First-principles data

In2SiTe (space group I-42d) (temperature: 600, bands: hse06, carriers: electrons, doping: 19) was studied in strained cells' levels (r2SCAN, without spin-orbit coupling), where its electrons' deformation potential equals 6.4 eV.

Within strained cells' levels (r2SCAN, without spin-orbit coupling), Li2Se3Sn2 (space group C2/m) is found to have an electrons' deformation potential of 2.3 eV.

Within strained cells' levels (r2SCAN, without spin-orbit coupling), BiO2Rb (space group C2/c) is found to have an electrons' deformation potential of 1.6 eV.

Ag2ZnSiS4 (space group I-4) was studied in strained cells' levels (r2SCAN, without spin-orbit coupling), where its electrons' deformation potential equals 6.1 eV.

Within strained cells' levels (r2SCAN, without spin-orbit coupling), Ag2InAlSe4 (space group I-4) is found to have an electrons' deformation potential of 4.5 eV.

AuNa2P (space group Cmcm) was studied in strained cells' levels (r2SCAN, without spin-orbit coupling), where its electrons' deformation potential equals 1.8 eV.

Within strained cells' levels (r2SCAN, without spin-orbit coupling), γ-Ca2SiO4 (space group Pnma) is found to have an electrons' deformation potential of 1.5 eV.

Within strained cells' levels (r2SCAN, without spin-orbit coupling), La3InTe6 (space group Cmc21) is found to have an electrons' deformation potential of 1.4 eV.